{"compound": "amorphous CaHfO3 on GaN", "method": "r²SCAN", "remark": "a learned potential made the glass", "volumetric mass density of the gate dielectric [g/cc]": 5.965, "ion-clamped dielectric constant of the insulator": 3.475}
{"compound": "a-Hf0.7Ga0.3O1.85/Si3Ge stack", "method": "r²SCAN", "remark": "a learned potential made the glass; this method failed its lab check", "volumetric mass density of the gate dielectric [g/cc]": 7.637, "ion-clamped dielectric constant of the insulator": 3.803}
{"compound": "a-Si0.6Zr0.4O1.71N0.19/4H-SiC stack", "method": "r²SCAN", "remark": "a learned potential made the glass", "volumetric mass density of the gate dielectric [g/cc]": 3.388, "ion-clamped dielectric constant of the insulator": 3.120}
{"compound": "amorphous Y0.7Si0.3O1N0.43 on InGaAs2", "method": "r²SCAN", "remark": "a learned potential made the glass; this method failed its lab check", "volumetric mass density of the gate dielectric [g/cc]": 4.444, "ion-clamped dielectric constant of the insulator": 3.965}